Calculated properties

| Crystal | Case | Functional | Remark | Net spin moment (charge state -2) [μB] |
|---|---|---|---|---|
| a regular C-C bond with added 2 H near the interface of SiO2 on the polar faces of 4H-SiC (model 4) | 1.1 Å into the 4H-SiC from interface 1, the Si face, (0001), of 4H-SiC against SiO2 | HSE | one site in one model | 0.00 |